Task: estimate the r2SCAN result for the recoil ejection of AlCl from the surface of initially clean Al(100) with 12.6 Cl atoms added per nm² (kick along the outward normal to the group fragment of 1 Al and 1 Cl as a whole with ligands that it shared with its neighbours, which has 4 Al-Al and 1 Cl-Al bonds to the surface and whose Al lies 3.74 Å below the highest atom, 1.27 nm² cell at 0 K).
Answer: mean length of its Al-Al bonds to the surface (before the kick) 2.62 Å, length of its Cl-Al bond to the surface (before the kick) 2.27 Å, Al-Cl bond length within the group (before the kick) 2.25 Å, total Bader charge of the group (before the kick) -0.41 e, Bader charge of the kicked Al (before the kick) 0.42 e and mean Bader charge of the Al bonded to it (before the kick) 0.65 e